- cubic BaSrMgMoO6 (F-43m): HSE06 hybrid DFT computed bandgap energy 3.5 eV
- L12 TiPt3 (Pm-3m), on the lattice of HfPt3: DFT-LDA computed bandgap energy 0.0 eV